Simulation summary

## monoclinic Sr2PtZn [No. 11]
PBEsol results
remark: without LO-TO splitting
top zone-centre optical mode: 171 1/cm